Computed values

amorphous HfO2 surface with an OH density of 6.7 nm⁻², reaction O-H* + HfCl4 → O-HfCl3* + HCl at a full inhibitor layer of aniline (bound by aniline + OH* → C6H6N* + H2O; 4.2 per nm²), less one molecule per cell,, 10 Pa gas pressure, 1.19 nm² cell; transition-state theory on r²SCAN+rVV10 (remark: not checked against measurements; from a constrained structure, not a true saddle; one patch of a glass that a learned potential made; the top may be a constrained point on the way into the layer; with estimated vibrations); log10 of the probability of reaction per gas-surface collision at 250 °C: -1.0
clean (100) surface of TiN, dicarbonyl(cyclopentadienyl)(ethyl)ruthenium adsorbed on a full inhibitor layer of bis(dimethylamino)dimethylsilane (bound by SiMe2(NMe2)2 → SiC4H12N* + C2H6N*; 1.1 per nm²), less one molecule per cell,, 10 Pa gas pressure, 1.78 nm² cell; transition-state theory on optB88-vdW//r²SCAN+rVV10 (remark: not checked against measurements; with estimated vibrations); lg θeq for molecular adsorption at 250 °C, with no reactions considered: -4.1
a-SiO2 with 4.1 F/nm², reaction MoOCl4 → MoOCl3* + Cl*, supercell area of 1.45 nm²; rev-vdW-DF2//r²SCAN+rVV10 (remark: not checked against measurements; one patch of a glass that a learned potential made; the slab has a lower form); ΔEr for forming the adsorbed products from the non-interacting reactants: -0.79 eV
Ru(0001) surface covered by a quarter monolayer of oxygen on hcp sites in a (2×2) pattern, reaction HfCl4 → HfCl3* + Cl* at a full inhibitor layer of aniline (bound by aniline → C6H6N* + ½ H2; 4.0 per nm²), less one molecule per cell,, supercell area of 1.76 nm²; rev-vdW-DF2//r²SCAN+rVV10 (remark: not checked against measurements); ΔEr for forming the adsorbed products from the non-interacting reactants: -2.22 eV
bare W(110) slab, reaction MoCl5 → MoCl4* + Cl* at a full inhibitor layer of (3-aminopropyl)triethoxysilane (bound by APTES → SiC7H18NO2* + C2H5O*; 1.3 per nm²), supercell area of 1.48 nm²; rev-vdW-DF2//r²SCAN+rVV10 (remark: not checked against measurements; from a constrained structure, not a true saddle; the reference layer relaxed to a lower form); energy of the transition state with respect to the separated reactants: -4.11 eV; transition-state destabilization by the inhibitor (positive if raised), inhibited minus uninhibited surface at their respective best sites: 2.02 eV